tetragonal CaNiRhGe₂ (I4̄m2)
functional: DFT-r2SCAN
volume dependence of the magnetic moment, ∂ln m/∂ln V: 6.68
bulk modulus under hydrostatic loading: 103 GPa

orthorhombic Tl₃AtBr₂ (Immm)
functional: r²SCAN shifted to the HSE06 gap with spin–orbit coupling
calculated optical absorption onset relative to E_g: 0.05 eV
photon energy at which the direct absorption coefficient reaches 10 μm⁻¹: 2.51 eV
direct absorption coefficient at 589 nm: 3.7 per μm
ideal solar cell efficiency for a 0.5 μm thick absorber with direct absorption only: 25.0 %